DFT results

compound	space group	functional	result
As3Ga2In3P2	No. 160	PBEsol	G_Hill 28.59 GPa; Young's modulus (Voigt–Reuss–Hill average) 74.37 GPa; elastic stiffness constant C11 107.3 GPa; elastic stiffness constant C12 40.71 GPa; elastic stiffness constant C13 34.55 GPa
CdGe3Rh2	No. 42	SevenNet-0 (machine-learned potential)	G_Hill 22.50 GPa; Young's modulus (Voigt–Reuss–Hill average) 63.89 GPa; highest Gamma-point phonon wavenumber of the calculated cell 241.0 cm⁻¹
AsNb2O8P	No. 7	SevenNet-0 (machine-learned potential)	G_Hill 15.02 GPa; Young's modulus (Voigt–Reuss–Hill average) 41.24 GPa; highest Gamma-point phonon wavenumber of the calculated cell 899.3 cm⁻¹; energy of mixing ΔE_mix (reference states: AsNbO4 and PNbO4, both in space group Pna21) 3.312 meV per atom; isotropic Poisson ratio (VRH) 0.373; longitudinal sound velocity vl (polycrystalline) 4.237 km/s
Al2Ga2InSb5	No. 44	PBE	G_Hill 26.89 GPa; Young's modulus (Voigt–Reuss–Hill average) 67.52 GPa
Mo2S2SeTe	No. 6	SevenNet-0+D3(BJ) (machine-learned potential)	G_Hill 16.08 GPa; Young's modulus (Voigt–Reuss–Hill average) 43.99 GPa; isotropic Poisson ratio (VRH) 0.368
CHf4N3	No. 221	CHGNet 0.3.0 (machine-learned potential)	G_Hill 65.51 GPa; Young's modulus (Voigt–Reuss–Hill average) 181.2 GPa; energy of mixing ΔE_mix (reference states: HfC and HfN, both in space group Fm-3m) -58.71 meV per atom; isotropic Poisson ratio (VRH) 0.383; longitudinal sound velocity vl (polycrystalline) 5.071 km/s; transverse acoustic velocity vT in polycrystalline form 2.209 km/s
MoS10W4	No. 8	MACE-MPA-0+D3(BJ) (machine-learned potential)	G_Hill 39.21 GPa; Young's modulus (Voigt–Reuss–Hill average) 97.02 GPa
C3GeSi3Sn	No. 156	PET-OMat-S (machine-learned potential)	G_Hill 78.80 GPa; Young's modulus (Voigt–Reuss–Hill average) 196.7 GPa; elastic stiffness constant C11 218.9 GPa; elastic stiffness constant C12 69.94 GPa; elastic stiffness constant C13 77.14 GPa; elastic stiffness constant C33 298.6 GPa
In2STe	No. 31	SevenNet-0 (machine-learned potential)	G_Hill 11.23 GPa; Young's modulus (Voigt–Reuss–Hill average) 29.80 GPa; isotropic Poisson ratio (VRH) 0.327; longitudinal sound velocity vl (polycrystalline) 2.786 km/s; transverse acoustic velocity vT in polycrystalline form 1.411 km/s; Debye temperature (elastic) 153.9 K
AsGa2In4P5	No. 8	MACE-MPA-0 (machine-learned potential)	G_Hill 30.82 GPa; Young's modulus (Voigt–Reuss–Hill average) 80.53 GPa; highest Gamma-point phonon wavenumber of the calculated cell 332.8 cm⁻¹; energy of mixing ΔE_mix (reference states: In2GaP3 and In2GaAs3, both in space group Imm2) -5.467 meV per atom; isotropic Poisson ratio (VRH) 0.306; Vickers hardness (empirical model) 4.654 GPa
HfN4Zr3	No. 221	SevenNet-l3i5 (machine-learned potential)	G_Hill 121.5 GPa; Young's modulus (Voigt–Reuss–Hill average) 313.4 GPa; highest Gamma-point phonon wavenumber of the calculated cell 500.6 cm⁻¹; energy of mixing ΔE_mix (reference states: ZrN and HfN, both in space group Fm-3m) 1.098 meV per atom; isotropic Poisson ratio (VRH) 0.290; longitudinal sound velocity vl (polycrystalline) 6.867 km/s
O8Sn3Zr	No. 148	r2SCAN+rVV10	G_Hill 115.5 GPa; Young's modulus (Voigt–Reuss–Hill average) 298.7 GPa; isotropic Poisson ratio (VRH) 0.292; longitudinal sound velocity vl (polycrystalline) 7.450 km/s; transverse acoustic velocity vT in polycrystalline form 4.036 km/s; Debye temperature (elastic) 598.9 K
Al3In3P5As	P1	PET-OMAD-S (machine-learned potential)	G_Hill 33.70 GPa; Young's modulus (Voigt–Reuss–Hill average) 87.28 GPa; highest Gamma-point phonon wavenumber of the calculated cell 424.9 cm⁻¹; energy of mixing ΔE_mix (reference states: In6P5As and Al6P5As, both in space group R3) 9.178 meV per atom; isotropic Poisson ratio (VRH) 0.295; Vickers hardness (empirical model) 5.088 GPa
Br7ClHfZr	No. 1	PET-MAD-S 1.6+D3(BJ) (machine-learned potential)	G_Hill 7.64 GPa; Young's modulus (Voigt–Reuss–Hill average) 19.03 GPa; highest Gamma-point phonon wavenumber of the calculated cell 286.2 cm⁻¹; energy of mixing ΔE_mix (reference states: HfZrCl8 and HfZrBr8, both in space group P2) -1.393 meV per atom; isotropic Poisson ratio (VRH) 0.245
As3Ga4In4P2Sb3	No. 5	PET-OMat-S (machine-learned potential)	G_Hill 28.08 GPa; Young's modulus (Voigt–Reuss–Hill average) 70.92 GPa; highest Gamma-point phonon wavenumber of the calculated cell 297.2 cm⁻¹; energy of mixing ΔE_mix (reference states: In2Ga2PAs3 and In2Ga2PSb3, both in space group Pmm2) 9.150 meV per atom
GeMoSi	No. 107	SevenNet-0 (machine-learned potential)	G_Hill 54.04 GPa; Young's modulus (Voigt–Reuss–Hill average) 148.1 GPa; elastic stiffness constant C11 240.9 GPa; elastic stiffness constant C12 151.1 GPa; elastic stiffness constant C13 149.3 GPa; elastic stiffness constant C33 358.1 GPa
CdHg3S4	No. 215	Stillinger-Weber (force field)	G_Hill 28.14 GPa; Young's modulus (Voigt–Reuss–Hill average) 73.99 GPa; energy of mixing ΔE_mix (reference states: HgS and CdS, both in space group F-43m) 0.033 meV per atom; isotropic Poisson ratio (VRH) 0.315; longitudinal sound velocity vl (polycrystalline) 3.862 km/s; transverse acoustic velocity vT in polycrystalline form 2.008 km/s
Ag2Ni3Sn2	Cm	MACE-MPA-0 (machine-learned potential)	G_Hill 24.92 GPa; Young's modulus (Voigt–Reuss–Hill average) 67.94 GPa; isotropic Poisson ratio (VRH) 0.363; longitudinal sound velocity vl (polycrystalline) 3.658 km/s; transverse acoustic velocity vT in polycrystalline form 1.695 km/s; Debye temperature (elastic) 220.1 K
CrKS7Sb2	No. 5	MACE-MPA-0 (machine-learned potential)	G_Hill 5.51 GPa; Young's modulus (Voigt–Reuss–Hill average) 14.30 GPa; highest Gamma-point phonon wavenumber of the calculated cell 372.8 cm⁻¹; isotropic Poisson ratio (VRH) 0.299; longitudinal sound velocity vl (polycrystalline) 2.639 km/s; transverse acoustic velocity vT in polycrystalline form 1.414 km/s
B4Fe3Ni5	No. 6	SevenNet-l3i5 (machine-learned potential)	G_Hill 86.51 GPa; Young's modulus (Voigt–Reuss–Hill average) 228.7 GPa; highest Gamma-point phonon wavenumber of the calculated cell 544.3 cm⁻¹; energy of mixing ΔE_mix (reference states: Ni2B and Fe2B, both in space group I4/mcm) 50.4 meV per atom
CoCu	P-3m1	MEAM (force field)	G_Hill 65.36 GPa; Young's modulus (Voigt–Reuss–Hill average) 174.6 GPa; elastic stiffness constant C11 285.4 GPa; elastic stiffness constant C12 135.8 GPa; elastic stiffness constant C13 119.8 GPa; elastic stiffness constant C33 271.0 GPa
HfN3NbTi	No. 107	MACE-MPA-0 (machine-learned potential)	G_Hill 109.7 GPa; Young's modulus (Voigt–Reuss–Hill average) 289.8 GPa; elastic stiffness constant C11 461.0 GPa; elastic stiffness constant C12 255.0 GPa; elastic stiffness constant C13 162.1 GPa; elastic stiffness constant C33 379.3 GPa
PtCoOSe	R3m	PET-MAD-S 1.6 (machine-learned potential)	G_Hill 63.89 GPa; Young's modulus (Voigt–Reuss–Hill average) 170.7 GPa; elastic stiffness constant C11 213.9 GPa; elastic stiffness constant C12 122.8 GPa; elastic stiffness constant C13 111.4 GPa; elastic stiffness constant C33 541.7 GPa
As4B5P4Sc3	No. 6	PET-OMat-S (machine-learned potential)	G_Hill 17.55 GPa; Young's modulus (Voigt–Reuss–Hill average) 43.33 GPa; highest Gamma-point phonon wavenumber of the calculated cell 829.9 cm⁻¹